Calculated properties

Formula	Space group	System	Functional	Calculated band gap [eV]
InGaB2P4	P1, #1	-	r²SCAN	0.5
Sc3CuPd	P2/m, #10	-	vdW-DF3-opt2	0.0
La2LuNiAl3Ge2	Amm2, #38	-	r²SCAN	0.0
Cd3ZnS3Te	P3m1, #156	under 4 GPa pressure	SG4	0.0
CuTeAsSe	R3m, #160	-	HSE06	0.7
Fe4Pt3Ni	I4/mmm, #139	-	PBEsol+DMFT	0.0
Rh3Sn4	R-3m	-	PBEsol	0.0
Ni5Al3	P3m1	no spin	r²SCAN	0.0